Computed values

With r2SCAN+rVV10, we obtain for Cs6Br5Cl (C2/m) a hole mass (along [10−1]) of 2.4 m_e, a hole mass (along [101]) of 9.2 m_e and a hole mass (along b) of 9.4 m_e.
Calculations on Sr2SiN2 (Cmce) with r2SCAN yield an electrons per atom (filled shells, Si 3p) of 2.0, a band centre from the Fermi level (filled shells, Si 3p) of -3.78 eV, an electrons per atom (filled shells, N 2p) of 4.6 and a band centre from the Fermi level (filled shells, N 2p) of -3.28 eV.
Calculations on YRh6Ge4 (P-6m2) with r2SCAN yield a colour CIELAB (L*) of 76, a colour CIELAB (a*) of 2, a colour CIELAB (b*) of 0.00 and a colour CIELAB (C*) of 2.
Calculations on BaAg2AsTe4 (I222) with r2SCAN+rVV10 yield an absorption of a small sphere in water (400 to 700 nm) of 12 μm²/μm³ and an absorption of a small sphere in water (700 to 1350 nm) of 4.2 μm²/μm³.
With HSE06, we obtain for Co3SnO8 (P6_3mc) a calculated band gap of 2.5 eV.
With r2SCAN, we obtain for V2H (I4_1/amd) an interband ε2 (0.5 eV) of 46, an interband ε2 (0.75 eV) of 27, an interband ε2 (1 eV) of 26, an interband ε2 (1.25 eV) of 28, an interband ε2 (1.5 eV) of 28 and an interband ε2 (2 eV) of 24.
With r2SCAN+rVV10, we obtain for C7H8BrNO2 (P2_1/c) an electrons per atom (filled shells, C 2p) of 2.7, a band centre from the valence band top (filled shells, C 2p) of -4.94 eV, an electrons per atom (filled shells, H 1s) of 0.6, a band centre from the valence band top (filled shells, H 1s) of -6.51 eV, an electrons per atom (filled shells, O 2p) of 4.7 and a band centre from the valence band top (filled shells, O 2p) of -4.27 eV.
Calculations on K2NaYCl6 (P2_1/c) with r2SCAN + SOC yield a valence spin splitting of 0.00 meV, a valence spin splitting coefficient α of 0.00 eV Å, a conduction spin splitting of 0.00 meV and a conduction spin splitting coefficient α of 0.00 eV Å.
With r2SCAN, we obtain for ScZr2TiBi2 (I4mm) (remark: metallic, and in good metals electrons carry most of the heat) a bulk over shear modulus of 2.91, a longitudinal sound speed of 3.62 km/s, a transverse sound speed of 1.76 km/s, a mean sound speed of 1.97 km/s, a Debye temperature of 204 K and a minimum lattice thermal conductivity of 0.48 W/(m K).
With r2SCAN+U, we obtain for Mn3SbO8 (P6_3mc) a density of 5.14 g/cm³.
Calculations on Sc3Mg2Cu (P4/mmm) with r2SCAN yield a resistivity times mean free path along worst axis of 18.7 ×10⁻¹⁶ Ω m².
With r2SCAN, we obtain for LaIn2Al (P4/mmm) a states at the Fermi level per eV per atom of its element (La 5d) of 0.62, a states at the Fermi level per eV per atom of its element (La 4f) of 0.15, a states at the Fermi level per eV per atom of its element (In 5s) of 0.11, a states at the Fermi level per eV per atom of its element (In 5p) of 0.30 and a states at the Fermi level per eV per atom of its element (Al 3p) of 0.36.
Calculations on BaGa2SiSe6 (P1) with r2SCAN+rVV10 shifted to the HSE06 gap yield a refractive index at long wavelengths of 2.51, an electronic permittivity of 6.30, a refractive index at 589 nm of 2.67, a birefringence at long wavelengths of 0.076, a birefringence at 589 nm of 0.097 and a Abbe number of 12.
With r2SCAN, we obtain for Ca6ZrS8 (Fm-3m) a bulk modulus of 55 GPa.
Calculations on Ca2PdIn3 (P63/mmc) with r2SCAN yield a unscreened plasma energy of free electrons of 4.11 eV, a least unscreened plasma energy over polarisations of 3.79 eV, a lowest plasmon of 11.41 eV, a plasmonic quality −ε1/ε2 at 633 nm of 0.59, a sunlight absorbed by an opaque piece of 37 % and a daylight through a 10 nm film of 32 %.
Calculations on UIrGa5 (P4/mmm) with r2SCAN yield a mean Bader charge (U) of 1.25 e, a mean Bader charge (Ir) of -1.45 e and a mean Bader charge (Ga) of 0.04 e.